Computed values

| Formula | Space group | Functional | Result |
|---|---|---|---|
| cubic Co3 Mn1 Te4 | P-43m | r²SCAN | mean Bader charge (Co) 0.47 e; mean Bader charge (Mn) 0.83 e; mean Bader charge (Te) -0.56 e |
| rhombohedral Au1 Pd8 Sn6 | R-3 | r²SCAN | mean Bader charge (Pd) -0.47 e; mean Bader charge (Au) -0.34 e; mean Bader charge (Sn) 0.68 e |
| rhombohedral Cu2 Rh1 Y4 Zn1 | R-3m | r²SCAN | mean Bader charge (Y) 1.53 e; mean Bader charge (Rh) -2.15 e; mean Bader charge (Cu) -1.31 e; mean Bader charge (Zn) -1.34 e |
| tetragonal Ac1 Ce1 O2 Sb1 | I4mm | r²SCAN | mean Bader charge (Ce) 2.03 e; mean Bader charge (Ac) 2.07 e; mean Bader charge (Sb) -1.37 e; mean Bader charge (O) -1.37 e |
| NiAsS | P213 | r²SCAN | mean Bader charge (Ni) 0.38 e; mean Bader charge (As) 0.27 e; mean Bader charge (S) -0.64 e |
| rhombohedral Hf1 Pu3 Rb4 Se8 | R-3m | r2SCAN+rVV10 | mean Bader charge (Rb) 0.78 e; mean Bader charge (Pu) 1.65 e; mean Bader charge (Hf) 2.11 e; mean Bader charge (Se) -1.27 e |
| monoclinic Co5 Cu1 Li4 O12 | C2 | r2SCAN+U | mean Bader charge (Li) 0.91 e; mean Bader charge (Cu) 1.43 e; mean Bader charge (Co) 1.55 e; mean Bader charge (O) -1.07 e |
| rhombohedral Ag1 Pd8 Y3 | R3m | r²SCAN | mean Bader charge (Y) 1.75 e; mean Bader charge (Pd) -0.63 e; mean Bader charge (Ag) -0.21 e |
| Mg5Zn | P4/mmm | r²SCAN | mean Bader charge (Mg) 0.38 e; mean Bader charge (Zn) -1.92 e |
| orthorhombic Ge1 Pt1 Tm1 | Pnma | r²SCAN | mean Bader charge (Tm) 1.72 e; mean Bader charge (Pt) -1.54 e; mean Bader charge (Ge) -0.18 e |
| orthorhombic Cs1 F2 O4 S1 Sb1 | Pna2_1 | r²SCAN | mean Bader charge (Cs) 0.94 e; mean Bader charge (Sb) 2.20 e; mean Bader charge (S) 4.05 e; mean Bader charge (O) -1.42 e; mean Bader charge (F) -0.76 e |
| monoclinic Cs1 Li1 Se3 Zr1 | P2_1/m | r2SCAN+rVV10 | mean Bader charge (Cs) 0.80 e; mean Bader charge (Li) 0.86 e; mean Bader charge (Zr) 2.07 e; mean Bader charge (Se) -1.25 e |